1. the aqueous conversion of [VOF3(H2O)]⁻ (distorted trigonal bipyramidal, doublet) to [VOF3(H2O)2]⁻ (octahedral, doublet), balanced by liquid water: ωB97M-V/SMD//B3LYP-D4 with no outer waters (remark: not checked against measurements) standard ΔG at 25 °C 11.8 kJ/mol
2. aqueous conversion of [LaF3(OH)(H2O)3]⁻ (distorted capped trigonal prismatic, singlet) to [LaF3(OH)(H2O)]⁻ (trigonal bipyramidal, singlet), balanced with H2O(l): r²SCAN-D4/SMD//B3LYP-D4 with no outer waters (remark: not checked against measurements) standard ΔG at 25 °C -5.6 kJ/mol
3. the aqueous conversion of [Mn(C5H7O2)(H2O)4]⁺ (octahedral, sextet, ligand bound by 2 carbonyl O) to [Mn(C5H7O2)(H2O)3]⁺ (trigonal bipyramidal, sextet, ligand bound by 2 carbonyl O), balanced by liquid water; ligand, in any protonation state: acetylacetonate: r²SCAN-D4/SMD//B3LYP-D4 with no outer waters (remark: not checked against measurements) standard ΔG at 25 °C 11.6 kJ/mol
4. aqueous conversion of [Fe(C2H4NO2)2(H2O)2]⁺ (octahedral, sextet, ligand bound by 2 amine N and 2 carboxyl O) to [Fe(C2H4NO2)(C2H5NO2)(OH)(H2O)2]⁺ (octahedral, sextet, ligand bound by 1 amine N and 2 carboxyl O, protonated at amine N), balanced by liquid water; ligand, in any protonation state: glycinate: ωB97M-V/SMD//B3LYP-D4 with 12 explicit outer waters and a learned potential's vibrations (remark: not checked against measurements; unsure by about 10 kJ/mol) standard ΔG at 25 °C 13.0 kJ/mol
5. the aqueous conversion of [Mn(H3SiO4)(H2O)5]⁺ (octahedral, sextet, ligand bound by 1 O, protonated at O ×3) to [Mn(H3SiO4)(H2O)4]⁺ (trigonal bipyramidal, sextet, ligand bound by 1 O, protonated at O ×3), balanced by liquid water; ligand, in any protonation state: silicate: r²SCAN-D4/SMD//B3LYP-D4 with no outer waters (remark: not checked against measurements) standard ΔG at 25 °C 7.0 kJ/mol
6. aqueous conversion of [CeCl2(OH)(H2O)5] (dodecahedral, doublet) to [CeCl2(OH)(H2O)4] (pentagonal bipyramidal, doublet), balanced with H2O(l): ωB97M-V/SMD//B3LYP-D4 with no outer waters (remark: not checked against measurements) standard ΔG at 25 °C 2.5 kJ/mol
7. aqueous conversion of [Ce(C5H7O2)(H2O)7]²⁺ (tricapped trigonal prismatic, doublet, ligand bound by 2 carbonyl O) to [Ce(C5H7O2)(H2O)6]²⁺ (square antiprismatic, doublet, ligand bound by 2 carbonyl O), balanced by liquid water; ligand, in any protonation state: acetylacetonate: r²SCAN-D4/SMD//B3LYP-D4 with no outer waters (remark: not checked against measurements; Ce's f orbital was held fixed, which can move it by several kJ/mol) standard ΔG at 25 °C 7.0 kJ/mol
8. the aqueous conversion of [MnCl(OH)(H2O)4] (octahedral, sextet) to [MnCl(OH)(H2O)3] (trigonal bipyramidal, sextet), balanced by liquid water: ωB97M-V/SMD//B3LYP-D4 with no outer waters (remark: not checked against measurements; a structure keeps a stray imaginary mode) standard ΔG at 25 °C -15.3 kJ/mol
9. the aqueous conversion of [BiF(OH)(H2O)3]⁺ (square pyramidal, singlet) to [BiF(OH)(H2O)4]⁺ (pentagonal pyramidal, singlet), balanced by liquid water: ωB97M-V/SMD//B3LYP-D4 with 12 explicit outer waters and a learned potential's vibrations (remark: not checked against measurements; unsure by about 10 kJ/mol) standard ΔG at 25 °C 6.0 kJ/mol
10. aqueous conversion of [Zn(HO2)(H2O)5]⁺ (octahedral, singlet, ligand bound by 1 O, protonated at O) to [Zn(H2O2)(OH)(H2O)4]⁺ (octahedral, singlet, ligand bound by 1 OH, protonated at O and coordinated O), balanced by liquid water; ligand, in any protonation state: peroxide: PBE0-D3(BJ)/SMD//B3LYP-D4 with no outer waters (remark: not checked against measurements) standard ΔG at 25 °C -0.8 kJ/mol
11. aqueous conversion of [Hf(SO3)(OH)2(H2O)3] (pentagonal bipyramidal, singlet, ligand bound by 2 O) to [Hf(SO3)(OH)2(H2O)2] (octahedral, singlet, ligand bound by 2 O), balanced by liquid water; ligand, in any protonation state: sulfite: PBE0-D3(BJ)/SMD//B3LYP-D4 with no outer waters (remark: not checked against measurements) standard ΔG at 25 °C -9.7 kJ/mol
12. aqueous conversion of [Ni(C2H3O2)2(H2O)3] (distorted octahedral, triplet, ligand bound by 3 carboxyl O) to [Ni(C2H3O2)2(H2O)2] (octahedral, triplet, ligand bound by 4 carboxyl O), balanced by liquid water; ligand, in any protonation state: acetate: PBE0-D3(BJ)/SMD//B3LYP-D4 with no outer waters (remark: not checked against measurements) standard ΔG at 25 °C 4.1 kJ/mol
13. the aqueous conversion of [B(C4H4O6)(OH)2]⁻ (tetrahedral, singlet, ligand bound by 1 alcohol O and 1 carboxyl O, protonated at alcohol O and carboxyl O) to [B(C4H3O6)(OH)(H2O)]⁻ (tetrahedral, singlet, ligand bound by 1 alcohol O and 1 carboxyl O, protonated at alcohol O), balanced by liquid water; ligand, in any protonation state: L-tartrate: LC-ωPBE-D3(BJ)/SMD//B3LYP-D4 with no outer waters (remark: not checked against measurements) standard ΔG at 25 °C 7.9 kJ/mol
14. the aqueous conversion of [In(C2H3N3)(OH)(H2O)4]²⁺ (octahedral, singlet, ligand bound by 1 ring N, protonated at ring N) to [In(C2H3N3)(OH)(H2O)5]²⁺ (pentagonal bipyramidal, singlet, ligand bound by 1 ring N, protonated at ring N), balanced by liquid water; ligand, in any protonation state: 1,2,3-triazole: ωB97M-V/SMD//B3LYP-D4 with no outer waters (remark: not checked against measurements) standard ΔG at 25 °C 17.6 kJ/mol
15. aqueous conversion of [RuO2F3(H2O)]⁻ (distorted octahedral, triplet) to [RuO2F3]⁻ (trigonal bipyramidal, triplet), balanced with H2O(l): LC-ωPBE-D3(BJ)/SMD//B3LYP-D4 with no outer waters (remark: not checked against measurements) standard ΔG at 25 °C -17.7 kJ/mol
16. aqueous conversion of [Cu(CH2N5)(H2O)] (linear, singlet, ligand bound by 1 ring N) to [Cu(CH2N5)(H2O)2] (T-shaped, singlet, ligand bound by 1 ring N), balanced by liquid water; ligand, in any protonation state: 5-aminotetrazolate: ωB97M-V/SMD//B3LYP-D4 with 12 explicit outer waters and a learned potential's vibrations (remark: not checked against measurements; unsure by about 10 kJ/mol) standard ΔG at 25 °C 1.0 kJ/mol
17. aqueous conversion of [Ru(C6H4O2)(H2O)4]⁺ (octahedral, doublet, ligand bound by 2 phenolic O) to [Ru(C6H5O2)(OH)(H2O)3]⁺ (octahedral, doublet, ligand bound by 1 phenolic O and 1 phenolic OH, protonated at coordinated phenolic O), balanced by liquid water; ligand, in any protonation state: catecholate: ωB97M-V/SMD//B3LYP-D4 with 12 explicit outer waters and a learned potential's vibrations (remark: not checked against measurements; unsure by about 10 kJ/mol) standard ΔG at 25 °C 21.0 kJ/mol
18. aqueous conversion of [Fe(C2H6O7P2)(OH)(H2O)3] (octahedral, sextet, ligand bound by 2 phosphoryl O, protonated at alcohol O and phosphoryl O ×2) to [Fe(C2H6O7P2)(OH)(H2O)2] (octahedral, sextet, ligand bound by 1 alcohol OH and 2 phosphoryl O, protonated at coordinated alcohol O and phosphoryl O ×2), balanced by liquid water; ligand, in any protonation state: 1-hydroxyethane-1,1-diphosphonate: r²SCAN-D4/SMD//B3LYP-D4 with no outer waters (remark: not checked against measurements) standard ΔG at 25 °C 4.6 kJ/mol
19. aqueous conversion of [In(C6H4NO2)(H2O)4]²⁺ (octahedral, singlet, ligand bound by 1 carboxyl O and 1 ring N) to [In(C6H5NO2)(OH)(H2O)4]²⁺ (octahedral, singlet, ligand bound by 1 carboxyl O, protonated at ring N), balanced by liquid water; ligand, in any protonation state: picolinate: ωB97M-V/SMD//B3LYP-D4 with no outer waters (remark: not checked against measurements) standard ΔG at 25 °C 28.4 kJ/mol
20. aqueous conversion of [Ti(C6H8N3O2)(OH)3] (distorted octahedral, singlet, ligand bound by 1 amine N, 1 carboxyl O and 1 ring N, protonated at ring N) to [Ti(C6H8N3O2)(OH)3(H2O)] (octahedral, singlet, ligand bound by 1 amine N and 1 carboxyl O, protonated at ring N), balanced by liquid water; ligand, in any protonation state: L-histidinate: r²SCAN-D4/SMD//B3LYP-D4 with no outer waters (remark: not checked against measurements) standard ΔG at 25 °C 16.3 kJ/mol
21. aqueous conversion of [RuO3(OH)(H2O)]⁻ (trigonal bipyramidal, triplet) to [RuO2(OH)3]⁻ (trigonal bipyramidal, triplet), balanced with H2O(l): ωB97M-V/SMD//B3LYP-D4 with no outer waters (remark: not checked against measurements) standard ΔG at 25 °C 5.6 kJ/mol
22. aqueous conversion of [Mg(H3SiO4)(H2O)5]⁺ (octahedral, singlet, ligand bound by 1 O, protonated at O ×3) to [Mg(H3SiO4)(H2O)4]⁺ (trigonal bipyramidal, singlet, ligand bound by 1 O, protonated at O ×3), balanced by liquid water; ligand, in any protonation state: silicate: ωB97M-V/SMD//B3LYP-D4 with no outer waters (remark: not checked against measurements) standard ΔG at 25 °C 3.7 kJ/mol
23. the aqueous conversion of [In(H3SiO4)(OH)(H2O)4]⁺ (octahedral, singlet, ligand bound by 1 O, protonated at O ×3) to [In(H3SiO4)(OH)(H2O)3]⁺ (square pyramidal, singlet, ligand bound by 1 O, protonated at O ×3), balanced by liquid water; ligand, in any protonation state: silicate: r²SCAN-D4/SMD//B3LYP-D4 with no outer waters (remark: not checked against measurements) standard ΔG at 25 °C 22.9 kJ/mol
24. aqueous conversion of [MoO2(C2HO4)2(H2O)2] (distorted octahedral, singlet, ligand bound by 2 carboxyl O, protonated at carboxyl O ×2) to [MoO2(C2HO4)2(H2O)] (octahedral, singlet, ligand bound by 3 carboxyl O, protonated at carboxyl O ×2), balanced by liquid water; ligand, in any protonation state: oxalate: PBE0-D3(BJ)/SMD//B3LYP-D4 with no outer waters (remark: not checked against measurements) standard ΔG at 25 °C -17.7 kJ/mol
25. the aqueous conversion of [Ni(C6H5O7)(OH)(H2O)2]²⁻ (octahedral, triplet, ligand bound by 1 alcohol OH and 2 carboxyl O, protonated at coordinated alcohol O) to [Ni(C6H5O7)(OH)(H2O)]²⁻ (square pyramidal, triplet, ligand bound by 1 alcohol OH and 2 carboxyl O, protonated at coordinated alcohol O), balanced by liquid water; ligand, in any protonation state: citrate: LC-ωPBE-D3(BJ)/SMD//B3LYP-D4 with no outer waters (remark: not checked against measurements) standard ΔG at 25 °C 5.1 kJ/mol
26. the aqueous conversion of [FeCl(OH)(H2O)4] (octahedral, quintet) to [FeCl(OH)(H2O)3] (trigonal bipyramidal, quintet), balanced by liquid water: PBE0-D3(BJ)/SMD//B3LYP-D4 with no outer waters (remark: not checked against measurements) standard ΔG at 25 °C -14.7 kJ/mol
27. the aqueous conversion of [Cu(C2H3N3)(OH)] (linear, singlet, ligand bound by 1 ring N, protonated at ring N) to [Cu(C2H2N3)(H2O)] (linear, singlet, ligand bound by 1 ring N), balanced by liquid water; ligand, in any protonation state: 1,2,4-triazole: LC-ωPBE-D3(BJ)/SMD//B3LYP-D4 with no outer waters (remark: not checked against measurements) standard ΔG at 25 °C 5.5 kJ/mol
28. aqueous conversion of [Cu(C2H4NO2)(H2O)3]⁺ (square pyramidal, doublet, ligand bound by 1 O on N and 1 carbonyl O, protonated at amide N) to [Cu(C2H4NO2)(H2O)4]⁺ (octahedral, doublet, ligand bound by 1 O on N and 1 carbonyl O, protonated at amide N), balanced by liquid water; ligand, in any protonation state: acetohydroxamate: PBE0-D3(BJ)/SMD//B3LYP-D4 with no outer waters (remark: not checked against measurements) standard ΔG at 25 °C 8.6 kJ/mol
29. the aqueous conversion of [Ru(HO2)(OH)3(H2O)2] (octahedral, triplet, ligand bound by 1 O, protonated at O) to [Ru(HO2)(OH)3(H2O)] (trigonal bipyramidal, singlet, ligand bound by 1 O, protonated at O), balanced by liquid water; ligand, in any protonation state: peroxide: LC-ωPBE-D3(BJ)/SMD//B3LYP-D4 with no outer waters (remark: not checked against measurements) standard ΔG at 25 °C 6.6 kJ/mol
30. aqueous conversion of [Zn(NH2OH)2(H2O)4]²⁺ (octahedral, singlet, ligand bound by 1 O on N and 1 amine N, protonated at O on N and amine N) to [Zn(NH2OH)2(H2O)4]²⁺ (octahedral, singlet, ligand bound by 1 O on NH and 1 amine N, protonated at O on N and coordinated O on N), ligand, in any protonation state: hydroxylamine: r²SCAN-D4/SMD//B3LYP-D4 with no outer waters (remark: not checked against measurements; a structure keeps a stray imaginary mode) standard ΔG at 25 °C 24.7 kJ/mol
31. aqueous conversion of [MoF3(OH)3]²⁻ (octahedral, triplet) to [MoOF3(OH)]²⁻ (trigonal bipyramidal, singlet), balanced with H2O(l): PBE0-D3(BJ)/SMD//B3LYP-D4 with no outer waters (remark: not checked against measurements; a species may have a lower form) standard ΔG at 25 °C 53.8 kJ/mol
32. aqueous conversion of [Ni(NH3)4(H2O)2]²⁺ (octahedral, triplet) to [Ni(NH3)4(H2O)]²⁺ (square pyramidal, triplet), balanced with H2O(l): LC-ωPBE-D3(BJ)/SMD//B3LYP-D4 with no outer waters (remark: not checked against measurements) standard ΔG at 25 °C 9.1 kJ/mol